Calculated properties

formula; space group; system; theory; remark; result
TiCo2Ni3Al4; P4mm; -; TPSS; -; near-Fermi-level density of states (DOS, window half-width ≈ 0.4 eV) 0.662 states/eV per atom
Ti3Ir2Ge3; P-62m; Al substituting for Ge, 1 in 9; MS-PBEl; -; near-Fermi-level density of states (DOS, window half-width ≈ 0.4 eV) 0.588 states/eV per atom
Chevrel-phase YMo6S8; R-3, no. 148; neutral S vacancy (next to 4 Mo), 30 atoms/cell; PBEsol; -; near-Fermi-level density of states (DOS, window half-width ≈ 0.4 eV) 0.387 states/eV per atom
Ti5Cu; Cmmm, no. 65; Pt atom occupying a Cu lattice site, 1 in every 6 substituted; HSE03; -; near-Fermi-level density of states (DOS, window half-width ≈ 0.4 eV) 1.022 states/eV per atom
Sc6Zn5Si; Cmmm, no. 65; -; N12; -; near-Fermi-level density of states (DOS, window half-width ≈ 0.4 eV) 0.741 states/eV per atom
fluorite americium dioxide; -; P atom occupying an O lattice site, 1 in every 16 substituted; MS-PBEl; doubtful; "near-Fermi-level density of states (DOS, window half-width ≈ 0.4 eV) 0.851 states/eV per atom; degree of spin polarisation around E_F 99.65 %"
BaPd2PSb; I4/mmm, no. 139; neutral Ba vacancy, 30 atoms/cell; r²SCAN+SOC; -; near-Fermi-level density of states (DOS, window half-width ≈ 0.4 eV) 0.442 states/eV per atom
EuCu3Mn4O12; Im-3; V substituting for Mn, 1 in 8; r2SCAN; "not the ground state; doubtful: the cells may be in different spin or electronic states, so their differences needn't come from the stated change"; "near-Fermi-level density of states (DOS, window half-width ≈ 0.4 eV) 0.285 states/eV per atom; degree of spin polarisation around E_F 27.10 %; net spin magnetic moment per cell 38.83 Bohr magnetons"
CuTi2Si2; C2/m, no. 12; -; SG4; -; near-Fermi-level density of states (DOS, window half-width ≈ 0.4 eV) 0.570 states/eV per atom
YB; Cmcm, no. 63; neutral H at an interstitial site, 36 atoms/cell; HSE06; -; near-Fermi-level density of states (DOS, window half-width ≈ 0.4 eV) 0.505 states/eV per atom
WPd6Zn; P4/mmm, no. 123; neutral Pd vacancy (next to 8 Pd, 2 W and 2 Zn), 32 atoms/cell; HSE06; -; near-Fermi-level density of states (DOS, window half-width ≈ 0.4 eV) 0.317 states/eV per atom
Ti4InN; P2_1/m, no. 11; Pb atom occupying an In lattice site, 1 in every 4 substituted; PBEsol; -; near-Fermi-level density of states (DOS, window half-width ≈ 0.4 eV) 0.889 states/eV per atom
Mg2La3In; C2/m, no. 12; -; vdW-DF3-opt1; -; near-Fermi-level density of states (DOS, window half-width ≈ 0.4 eV) 1.015 states/eV per atom
Sr3Si5; P31m, no. 157; neutral H at an interstitial site, 24 atoms/cell; r2SCAN; -; near-Fermi-level density of states (DOS, window half-width ≈ 0.4 eV) 0.284 states/eV per atom
MgHf3N; Cmcm, no. 63; -; HSE06; -; near-Fermi-level density of states (DOS, window half-width ≈ 0.4 eV) 0.439 states/eV per atom
Y5Ag2In; I4/mcm, no. 140; neutral Y vacancy (14-fold site), 32 atoms/cell; r2SCAN; -; near-Fermi-level density of states (DOS, window half-width ≈ 0.4 eV) 1.121 states/eV per atom
Sc4BiTe3; Cmmm, no. 65; -; r2SCAN; -; "near-Fermi-level density of states (DOS, window half-width ≈ 0.4 eV) 0.702 states/eV per atom; G_H 34.67 GPa; E_VRH 88.43 GPa; ν_H 0.275; longitudinal sound velocity v_l (polycrystalline) 4.251 km s⁻¹; aggregate shear-wave velocity V_S 2.368 km s⁻¹"
Ru2CoAl3; Fmmm, no. 69; Ga atom occupying an Al lattice site (next to 2 Co and 6 Ru), 1 in every 12 substituted; LDA; -; near-Fermi-level density of states (DOS, window half-width ≈ 0.4 eV) 0.710 states/eV per atom
ScRuPtSn; I-4m2, no. 119; neutral Ru on the Sc site, 32 atoms/cell; r2SCAN; -; near-Fermi-level density of states (DOS, window half-width ≈ 0.4 eV) 0.372 states/eV per atom
Ca5Ir3S4O8; Amm2, no. 38; -; vdW-DF-cx; -; "near-Fermi-level density of states (DOS, window half-width ≈ 0.4 eV) 0.559 states/eV per atom; degree of spin polarisation around E_F -0.82 %"
Mg4Pd5Sn6; Cm, no. 8; Pb atom occupying a Mg lattice site (site 3 of 4), 1 in every 12 substituted; HSE06; -; near-Fermi-level density of states (DOS, window half-width ≈ 0.4 eV) 0.328 states/eV per atom
Ti2RuZn; P4/mmm, no. 123; -; OFR2; -; near-Fermi-level density of states (DOS, window half-width ≈ 0.4 eV) 0.547 states/eV per atom
Ru3Rh2CoAl6; C2/m, no. 12; Pt atom occupying a Ru lattice site (site 1 of 2), 1 in every 6 substituted; r2SCAN; -; near-Fermi-level density of states (DOS, window half-width ≈ 0.4 eV) 0.233 states/eV per atom
TiIrGa5; P4/mmm, no. 123; -; r2SCAN; -; near-Fermi-level density of states (DOS, window half-width ≈ 0.4 eV) 0.425 states/eV per atom